Computed values

| crystal | space group | functional | shear modulus G [GPa] | Young's modulus of elasticity [GPa] |
|---|---|---|---|---|
| YZr₂N₃ | P-3m1, No. 164 | DFT (r2SCAN) | 158 | 385 |
| Ti₃Nb₂Mo | P2₁/m, No. 11 | DFT (r2SCAN) | 45 | 123 |
| Na₃Ta₁₂O₃₁ | Pm, No. 6 | DFT (r2SCAN) | 84 | 219 |
| CaMgPb | Pnma, No. 62 | r²SCAN+rVV10 | 32.7 | 77.8 |
| YNi₅B₂ | Immm, No. 71 | DFT (r2SCAN) | 93 | 241 |
| Mn₆AlSi | P4/mmm, No. 123 | DFT (r2SCAN) | 88 | 213 |
| Rb₂AuI₄ | Pbam, No. 55 | DFT (r2SCAN) | 4 | 9 |
| Sr₄Rh₃C₅ | C2/m, No. 12 | DFT (PBEsol) | 28 | 75 |
| Hf4CN | P-3m1 | DFT (r2SCAN) | 69 | 181 |
| Pu₂Mo₂C₃ | C2/m, No. 12 | DFT (r2SCAN) | 96 | 237 |
| Ni₂GaS₃ | Cc, No. 9 | DFT (r2SCAN) | 30 | 80 |
| LaPd₂Te₂ | Pnma, No. 62 | DFT (r2SCAN) | 21 | 59 |